Simulation summary

Calculations on a neutral vacancy on the Cs sublattice (9-fold site) in Cs2Sr2AsSb [P4mm, No. 99] (24-atom cell) with DFT-HSE06 (remark: doubtful: the k-mesh, or the interpolation on it, may be too coarse) yield a theoretical maximum gap around the Fermi energy of 1.548 eV.

With HSEsol, we obtain for ZnInAsTe [R3m] a theoretical maximum gap around the Fermi energy of 0.965 eV and a theoretical HOMO-LUMO energy gap ΔE_HL of 0.965 eV.

With HSEsol, we obtain for Pb substituting for W in WAlO4 [C2/m] (1 in 8) a theoretical maximum gap around the Fermi energy of 2.192 eV and a theoretical HOMO-LUMO energy gap ΔE_HL of 2.192 eV.

In the lab, undoped Na2In2GeSe6 (monoclinic, Cc) shows a band gap of 2.47 eV. Calculations on neutral antisite Na on the In sublattice (site 2 of 2) in Na2In2GeSe6 [Cc, No. 9] (44-atom cell) with BEEF-vdW yield a theoretical maximum gap around the Fermi energy of 1.103 eV and a theoretical HOMO-LUMO energy gap ΔE_HL of 0.167 eV.